Crystal  Symmetry  System  Theory  Remark  Result
dissociation of MoOCl₄* into MoCl₄* and O* on Si-terminated hexagonal MoSi₂(10-11)  -  -  RPBE//rev-vdW-DF2  this method puts whole depositions too far uphill; the surface itself rearranges  ΔrE for separately adsorbed species -0.10 eV
Al(111) (fcc)/IrAl(110) (CsCl-type) contact  -  stack given from the bottom up, 13/7 in-plane cell matching, maximum strain 1.1%, parallel close-packed rows  LAK + Landauer transport  the same calculation in r2SCAN missed its lab check on sharp joins of pure metals; an idealized interface  resistance–area product (RA) 4.87 fΩ m²; 1 − T̄ for electrons incident from the lower Al (T̄ = mean transmission probability) 89.7 %; R̄ (incident from the upper IrAl) 47.9 %; Landauer conductance per unit area 0.1413 ×10¹⁵ S/m²
Al vacancy on Al-terminated L12 Al3Lu(110)  -  without reconstruction, thermodynamically most stable termination  r2SCAN + transition-state theory with r2SCAN vibrations  this method missed its lab check on pure metals' adatoms; a lower path may exist; this ideal face wouldn't be stable in equilibrium  lg D_defect (D in cm²/s, 300 °C, ⊥ [001]) -15.2; log10 of the surface diffusion coefficient for mass transport times layer thickness, δD_s in cm³/s, at 100 °C across [001] for the stoichiometric crystal -34.6; log10 of the surface diffusion coefficient for mass transport times layer thickness, δD_s in cm³/s, at 300 °C across [001] for the stoichiometric crystal -25.8; log10 of the surface diffusion coefficient for mass transport times layer thickness, δD_s in cm³/s, at 400 °C across [001] for the stoichiometric crystal -23.4
clean Mo(110) surface  -  C atom (bonded to H and 2 C, and to 3 Mo of the surface; one of 2 alike) of intact adsorbed RuCp2, adsorbed at a surface density of 0.89 × 10¹⁴ per cm²  PBEsol ΔSCF on r2SCAN+rVV10 geometries  not checked against measurements; partly dissociated, with a bond stretched by over 18%  C 1s XPS chemical shift vs. C bonded to H, 2 C and Ru in RuCp2 vapor with the work function of the adsorbate-free surface added -0.73 eV
gas-phase oxygen transfer CoCp(CO) + N2O → CoOCp(CO) + N2  -  -  PW6B95-D3(BJ)//ωB97X-D3(BJ)  the same calculation in ωB97M-V missed its lab check on activation energies; part of the path wasn't followed, so the barrier may be higher  enthalpy change from the isolated reactants to the transition state of step 1 of 2 on the S = 1 surface at 298 K 87.0 kJ mol⁻¹
the reaction Sc(CH3CH(CH2)CH3)Cp2* → ScCp2* + CH3CH(CH2)CH3* on Al/Sc-terminated Al3Sc(111)  -  -  rev-vdW-DF2  this method missed its lab check; a pose with a barely broken bond is lower  transition-state energy relative to the adsorbed reactant 0.23 eV
monoclinic ordered Hf₀.₅Zr₀.₅O₂  Pc  pair made of H at an interstitial site and substitutional Ga on the Hf site, polar orthorhombic phase, Hf and Zr in alternate (001) planes, charge 0, atom: Ga with 6 O at 1.95 to 2.07 Å, part of the defect  DFT-r2SCAN  -  net Bader charge on Ga in the ground state 1.98 e
β-N₄Si₃  -  substitutional Ag on the Si site, spin state with total moment 1 μB for defect charge -2 and 0 μB for defect charge -3  DD-r2SCAN  such values missed their lab check  vertical luminescence energy for conduction-band electron capture, initial defect charge -2 2.55 eV; optical ionization energy (vertical) for electron detrapping from charge -3 3.90 eV; vertical optical emission energy, defect to valence band, charge -3 before capture 3.05 eV; vertical optical transition energy for hole ionization at q = -2 4.40 eV
Al₂O₃ on In₀.₅Ga₀.₅As(001) with cation termination  -  mean line of the regular In atoms inside the In0.5Ga0.5As in a stack  HSE06 ΔSCF  one small model of the interface; the alloy is an ordered stand-in  In 3d core-level shift vs. InCl₃ gas (solid BE from the In₀.₅Ga₀.₅As VBM, gas BE from the vacuum level) -9.45 eV
near-interface oxygen vacancy in a-ZrO₂/a-Al₂O₃  -  5.6 Å from interface 2 in a-ZrO₂, coordinated by 3 Zr  TASK  one site in one model; shallow levels aren't counted; a nearby site is lower; a lower state of another sort isn't counted; the defect moves or rebonds away from this site; includes a wider rearrangement of the stack; a lower structure may be missing  energetically favored charge state with the Fermi level at the top of the valence band of amorphous ZrO₂ 2 e; stable charge q with the Fermi energy at the amorphous ZrO₂ conduction-band edge 0.00 e
amorphous InGaZnO₄ cooled from the melt at 3 K/ps  -  O atom (of a hydroxyl; neighbours Ga at 2.04 Å (which has 5 O), Zn at 2.16 Å (5 O), In at 2.18 Å (6 O); H at 1.001 Å; 1.0 Å from the defect) at interstitial H (charge +1; as a hydroxyl; nearest metals Zn at 2.3 Å, Ga at 2.4 Å, Zn at 2.4 Å, In at 2.6 Å and Zn at 2.7 Å)  LAK on r2SCAN geometries  such values missed their lab check; a learned potential made the glass  ¹⁷O quadrupole coupling constant (C_Q) -4.93 MHz; quadrupole asymmetry parameter η 0.72
NMe3 adsorbed on bare Rh(111)  -  coverage 1.01 × 10¹⁴ cm⁻², molecular state  vdW-DF2  the same calculation in r2SCAN+rVV10 missed its lab check  E_ads (negative for stable adsorption) -0.99 eV
gas-phase dissociative ionization e⁻ + Zr(NCO)(OMe)3 → Zr(OMe)3 + NCO⁺ + 2 e⁻  -  -  r2SCAN-D4//ωB97X-D3(BJ)  not checked against measurements  thermochemical threshold at 0 K 16.84 eV
wurtzite AlN  P6₃mc  O at an interstitial site, charge -2, C3v symmetry, further mode above the host's phonon bands: the 2nd highest of 3, largest on an N with 4 Al as neighbours  DFT-r2SCAN  -  harmonic vibrational frequency 935 1/cm
CH₃CH₂CH₂CH* → CH₃CH₂CH₂C* + H* on the Si-terminated C54-TiSi₂(111) surface  -  -  r2SCAN+rVV10//rev-vdW-DF2  the same calculation in rev-vdW-DF2 missed its lab check  transition-state energy relative to the adsorbed reactant 0.61 eV
adsorbed NiF₂ on the Ni-terminated (100) surface of δ-Ni₂Si (axis convention b < a < c)  -  -  RPBE//rev-vdW-DF2  the same calculation in rev-vdW-DF2 missed its lab check; a pose with a barely broken bond is lower; some starts fell apart, so it may be short-lived  adsorption energy (negative values indicate binding) -2.01 eV; formation energy (reference species: Ni(s), HF(g), H₂(g)) 0.03 eV
aqueous cleavage of the Si-O bond of Si(OH)2-O in the ring Si(OH)2O(Si(OH)2O) (a cluster model of strained SiO2) by acid hydrolysis with H3O⁺  -  1 M etchant, 3 more waters treated explicitly, associative channel  ωB97M-V/C-PCM//B3LYP-D4  this method missed its lab check; the vibrations don't confirm a saddle; probably too high, as the hydronium must stay beside the bond  Δ‡G at 25 °C (greatest increase from the reactants or any preceding local minimum) 54.0 kJ mol⁻¹; decadic logarithm of the Eyring–Polanyi rate per bond in s⁻¹ at 25 °C with etchant at 1 mol dm⁻³ 3.3
fragmentation of an isolated FeI(CO)₃ molecule into FeI(CO)₂⁻ and CO upon electron attachment  -  -  PBE0-D3(BJ)//ωB97X-D3(BJ)  not checked against measurements; the double hybrid and the other functionals disagree; a ground state's spin is unsure  thermochemical threshold at 0 K -1.26 eV
aluminum at the Σ9 (221)[1-10] symmetric tilt grain boundary in fcc copper  -  one segregated atom for every 0.77 nm² of boundary  RPBE  the same calculation in r2SCAN missed its lab check  E_seg,min (from a bulk Cu substitutional site, negative if bound) -0.01 eV
a-In–Ga–Zn–O with cation ratio In:Ga:Zn = 10:1:1  -  O atom (bonded to 3 In and 1 Zn at 1.98 to 2.22 Å), quenched sample no. 3, free of defects  LAK on r2SCAN geometries  such values missed their lab check; a learned potential made the glass; the sign means little, as η is near 1  ¹⁷O quadrupole coupling constant (C_Q) 1.09 MHz
α-cristobalite SiO₂(101) with 4.9 Q³ silanols/nm²  -  N atom (in C12H29HfN3; bonded to 2 C and Hf; N-C 1.38 to 1.46 Å, N-Hf 2.10 Å) of the adsorbed product of the step O-Hf(NEt2)3* + H → O-Hf(NEt2)2(NEtCHMe)* + H2 (earlier: Hf(NEt2)4 binds at O-H and loses NEt2 as HNEt2), adsorbed at a surface density of 0.61 × 10¹⁴ per cm²  r2SCAN ΔSCF on r2SCAN+rVV10 geometries  not checked against measurements; the product may have lower forms  core-level N 1s binding-energy shift (relative to N bonded to 2 C and Hf in gaseous Hf(NEt2)4) 0.82 eV; initial-state part of the N 1s shift (relative to N bonded to 2 C and Hf in gaseous Hf(NEt2)4) 1.40 eV; final-state (screening) part of the N 1s shift (relative to N bonded to 2 C and Hf in gaseous Hf(NEt2)4) -0.58 eV
amorphous In-Ga oxide (In:Ga = 2:1)  -  H on metal at interstitial H (charge -1)  DFT-r2SCAN  such values missed their lab check, which had only other elements; a learned potential made the glass; some sites include a lasting rearrangement of the glass; most sites probably have a lower form  mean magnitude of the ²H quadrupolar coupling constant C_Q over 8 sites 0.054 MHz; min abs(C_Q) for ²H over 8 sites 0.034 MHz; maximum magnitude of the ²H quadrupolar coupling constant C_Q over 8 sites 0.080 MHz; ²H NQCC (C_Q) magnitude scatter (1σ, N = 8 sites) 0.016 MHz
LiNbO3-type LiO₃Ta  -  substitutional Zr on the Li site, optimal growth conditions for doping, Zr at -2.44 eV and Li at -1.49 eV on a chemical-potential scale where the pure elements are 0  r2SCAN with HSE06 band edges  not checked against measurements  E_form at the VBM (q = +3) -11.71 eV; E_form at the VBM (q = +1) -2.13 eV; defect formation enthalpy with the Fermi energy at midgap -3.55 eV
ZrCl₄ adsorbed on the hydroxylated (010) surface of β-Ga₂O₃ bearing 5.8 terminal OH/nm² and 5.8 bridging OH/nm²  -  coverage 0.73 per nm², reacted: split into ZrCl3 (on Ga and O) and Cl (on Ga), 1 Zr-Cl bond opened  HSE06-D3//r2SCAN+rVV10  not checked against measurements; other products may be lower  reactive adsorption energy from the gas (negative if exothermic) -2.62 eV
2H-WSe₂ (P63/mmc) with 12.5% of the W atoms replaced by Ta (2.0×10²¹ cm⁻³)  -  non-SOC calculation, bulk layered phase, ordered array of charge-neutral dopants, undoped lattice constants from r2SCAN+rVV10  r2SCAN on r2SCAN+rVV10 geometries  not checked against measurements  rms hole–defect scattering matrix element of the dopant multiplied by supercell volume Ω, for q = 1.10 Å⁻¹ at 0.59 eV from the valence band maximum 36 eV Å³
wurtzite-type ZnO with Mg substituting 50% of the cations in c-axis-oriented columns  -  σ = 0, Zn₂₄Mg₂₄O₄₈ supercell, monodomain  DFT-PBEsol  not checked against measurements  elastic stiffness coefficient c11 (Voigt notation) 195 GPa; elastic stiffness coefficient c12 (Voigt notation) 111 GPa; elastic stiffness coefficient c13 (Voigt notation) 99 GPa; elastic stiffness coefficient c33 (Voigt notation) 177 GPa; elastic stiffness coefficient c44 (Voigt notation) 43 GPa
gaseous LaHCl2  -  name: dichlorohydridolanthanum  r2SCAN-D4//ωB97X-D3(BJ)  not checked against measurements  vertical ionization potential 9.17 eV; adiabatic ionization potential 8.59 eV; E(neutral) − E(anion) with both at the neutral equilibrium geometry 1.23 eV; electron affinity (adiabatic) 1.29 eV; VDE of the anion 1.41 eV
gaseous bis(hexafluoroacetylacetonato)palladium (Pd(hfac)2)  -  C atom (bonded to O and 2 C; one of 4 alike), one molecule in free space  RPBE ΔSCF on r2SCAN+rVV10 geometries  its lab check passed, but lacked some of these elements  EB(C 1s) (E_vac = 0, calibrated to one experimental line) 293.38 eV; shift in C 1s core ionisation energy relative to carbon attached to 4 H in CH₄ gas 2.54 eV
a-SiCN:H (21 at.% H, Si₄₆N₃₂C₂₆H₂₈)  -  one NH3 molecule, lowest-energy solute site in one amorphous cell, centred 0.4 Å from the nearest atom of the solute-free host, minimum solute–host separation r(N–Si) = 1.86 Å  PBE0-D3(BJ) on r2SCAN+rVV10 geometries  not checked against measurements; the glass is a bond-switching model; bonds of the glass change; for the intact gas, which may also react with the glass; counted from a lower form of the glass  incorporation energy E_inc (free-gas reference, negative means bound) -1.91 eV
HfO₂ on SiO₂/Si(110)  -  O atom (bonded to 2 Si at 1.63 Å with an angle of 135°; 1.6 Å into the amorphous SiO2 from the Si/SiO2 interface at the channel's upper face) in a stack  PBEsol ΔSCF on HSE06 geometries  atoms' shifts narrowly missed their lab check; one small model of the interface  O 1s BE shift (vs. mean line inside the a-SiO₂ on top of the channel) -0.53 eV; O 1s ΔBE (initial-state part, ref. mean BE inside a-SiO₂ on the top side of the channel) -0.30 eV; final-state shift ΔE_final(O 1s) from the mean line inside the a-SiO₂ on the upper channel surface -0.23 eV
gas-phase reaction GaHF2 → GaHF + F  -  -  ωB97M(2)//PBE0-D3(BJ)  not checked against measurements  bond dissociation enthalpy at 298 K 531.5 kJ mol⁻¹
CH2NC adsorbed on Si-terminated MnP-type RhSi(011) (axes b < a < c)  -  -  RPBE//rev-vdW-DF2  the same calculation in rev-vdW-DF2 missed its lab check  ΔE_form with CH₄, NH₃ and H₂ gases as the energy reference 4.10 eV